Compound & Symmetry & Case & Method & Remark & Result \\
\hline
RuSi31B16P16 & C2 & - & r2SCAN meta-GGA & - & density 2.80 g/cm³; energy above competing phases 82 meV/atom; cohesive energy 4.94 eV/atom \\
BaGa(BO3)F2 & P6_3/m & substitutional Mg on the Ga site & the study of a defect (r²SCAN, against HSE06's band edges, with one trapped carrier's self-interaction removed) & - & defect's formation energy in mid-gap, under the growth that favours it 0.11 eV \\
defect chalcopyrite CdAl2Te4 & - & (110) slab & r²SCAN+rVV10 & may be polar & surface energy 0.60 J/m² \\
β-silicon triboride & - & (301) slab & r2SCAN meta-GGA & may be polar & surface energy 2.28 J/m² \\
CuGeAsTe & Pmn2_1 & - & r²SCAN+rVV10 & - & formation energy -0.07 eV per atom \\
LiGe3AsTe5 & Cm & - & r²SCAN+rVV10 & - & formation energy -0.18 eV per atom \\
K3BiAs6Se12 & P-3 & (0001) slab & r2SCAN meta-GGA & - & surface energy 0.14 J/m² \\
Pb2ZrSe4 & Pbam & - & r²SCAN+rVV10 & - & calculated band gap 0.99 eV \\